First-principles data

PBEsol run on BaSr3O4 in Cmmm finished: calculated electronic band gap = 2.60 eV
M06-SX run on Ba2MgCu in R3m finished: average DOS within approximately ±0.2 eV of the Fermi level = 0.655 states/eV per atom, average electron speed at the Fermi level = 5.174 10⁵ m/s
r2SCAN+SOC run on Ru3ZnGe2 in P4/mmm finished: volume per atom = 13.5 Å3/atom
r2SCAN run on AlGaN2 in P-4m2, 4 + 4 superlattice finished: isotropic average of the lattice thermal conductivity tensor at 300 K = 104.0 W/(m K), basal-plane (⊥ c) lattice thermal conductivity at T = 300 K = 126.6 W/(m K), κL,c(300 K) = 58.84 W/(m K), κl,avg (300 K, no isotope scattering) = 114.1 W/(m K)
r2SCAN run on K2LiTlI4 in P2/m finished: average distance from the Li site to its 6 nearest neighbors = 3.238 Å
WC run on rutile IrO2 (remark: doubtful: it includes the strain energy of another functional's geometry) finished: formation energy per atom = -0.89 eV atom⁻¹; vs experiment: formation enthalpy = -242.7 kJ/mol, or -0.8385 eV/atom (298.15 K)
LDA run on CaMgTl2BrCl5 in P1, at 1 GPa (remark: doubtful) finished: calculated electronic band gap = 3.41 eV
GW (G0W0@r2SCAN) run on CsRbLi3I5 in Cm finished: calculated electronic band gap = 6.08 eV
MACE-MPA-0 (machine-learned potential) run on V8Ir in I4/mmm finished: volume per atom = 13.5 Å3/atom
rVV10 run on HfRePtSe6 in P3m1 finished: volume per atom = 23.2 Å3/atom
PBEsol run on Ca3Hf3Sb2P4 in P-1 finished: average DOS within approximately ±0.4 eV of the Fermi level = 0.232 states/eV per atom
PBEsol run on Cu2SiTe3 in Cmc21 finished: volume per atom = 25.4 Å3/atom
r2SCAN run on V6CuPd in Pm-3 finished: volume per atom = 13.2 Å3/atom
SOGGA run on Cu4Sb in I4/m finished: minimum optical phonon frequency ω_min at the Γ point (imaginary modes negative) = 113.7 cm-1
HSE06 run on Ba5Se4Te in I4/m finished: formation energy per atom = -2.23 eV atom⁻¹
r2SCAN run on Cd5S4Te in R3m (remark: doubtful: the gap is so narrow that the bands may be inverted) finished: average electron effective mass = 0.11 mₑ
r2SCAN run on BaIn2Ga2 in I4/mmm finished: volume per atom = 25.9 Å3/atom
MACE-MPA-0 (machine-learned potential) run on Ti2PtPd in Cmmm finished: minimum optical phonon frequency ω_min at the Γ point (imaginary modes negative) = 85.35 cm-1
r2SCAN run on CuGePS in R3m, +1.12% shear strain between [1-100] and [11-20] finished: average DOS within approximately ±0.2 eV of the Fermi level = 0.041 states/eV per atom, strain energy per atom = 0.325 meV/atom, τ_shear = 0.491 GPa
N12 run on Sr2Au in Fm-3m finished: average DOS within approximately ±0.2 eV of the Fermi level = 0.913 states/eV per atom, average electron speed at the Fermi level = 4.049 10⁵ m/s, modulus of rigidity (Hill average) = 5.25 GPa, VRH-averaged elastic modulus E = 14.66 GPa, elastic stiffness constant C11 = 47.87 GPa, elastic stiffness constant C12 = 11.27 GPa
HSE06 run on PNO in Cc, +3% biaxial strain in the (001) plane, other dimensions held finished: calculated electronic band gap = 6.62 eV
r2SCAN0 run on Ga2AlP3 in P3m1, -1% biaxial strain in the (0001) plane finished: calculated minimum direct band gap = 3.920 eV
PBEsol run on Pb4GeS3Se2 in I4mm, on the lattice of Pb4SnS3Se2 (remark: without LO-TO splitting) finished: ω_max(Γ) = 239 cm-1
M11 run on SiGeN2O in P1, +0.75% biaxial strain in the (001) plane finished: calculated minimum direct band gap = 10.85 eV